DFT results

When C18H10Br2N2O4 (No. 14) (under an applied pressure of 0.5 GPa) is calculated with rVV10 (remark: doubtful: the cell's symmetry or starting geometry may have kept it from a lower structure; without LO-TO splitting), the highest Γ-point phonon frequency is 3146 cm⁻¹.
When Zn2Cd3Se3Te2 (No. 160) is calculated with Stillinger-Weber (force field) (remark: without LO-TO splitting), the highest Γ-point phonon frequency is 304 cm⁻¹.
When C34H28N4 (No. 12) (under an applied pressure of 1.5 GPa) is calculated with HSE06+D3(BJ) (remark: without LO-TO splitting), the highest Γ-point phonon frequency is 3273 cm⁻¹.
We ran MACE-MPA-0 (machine-learned potential) on Pd3Ge4 (C2/m) (remark: without LO-TO splitting) and found that its highest Γ-point phonon frequency is 203 cm⁻¹.
We ran PET-OMat-S (machine-learned potential) on CdRuGa (No. 63) (remark: without LO-TO splitting) and found that its highest Γ-point phonon frequency is 283 cm⁻¹.
When SnZnO2 (No. 11) is calculated with MACE-MPA-0+D3(BJ) (machine-learned potential) (remark: without LO-TO splitting), the highest Γ-point phonon frequency is 545 cm⁻¹.
We ran PET-MAD-S 1.6 (machine-learned potential) on Ca2PdH4 (I4/mmm) (remark: without LO-TO splitting) and found that its highest Γ-point phonon frequency is 1788 cm⁻¹.
When CoNi2Rh3Al6 (No. 6) is calculated with MACE-MPA-0 (machine-learned potential) (remark: without LO-TO splitting), the highest Γ-point phonon frequency is 373 cm⁻¹.
When Nb3Ru4Pt (No. 139) is calculated with DFT (PBEsol) (remark: without LO-TO splitting), the highest Γ-point phonon frequency is 256 cm⁻¹.
We ran PET-OMAD-S (machine-learned potential) on Al3Mo5 (No. 44) (remark: without LO-TO splitting) and found that its highest Γ-point phonon frequency is 363 cm⁻¹.
We ran DFT (PBEsol) on SrTlO6Cl (No. 149) (remark: without LO-TO splitting) and found that its highest Γ-point phonon frequency is 647 cm⁻¹.
We ran hybrid DFT (HSE06) on NbMoC2 (No. 187) (remark: without LO-TO splitting) and found that its highest Γ-point phonon frequency is 735 cm⁻¹.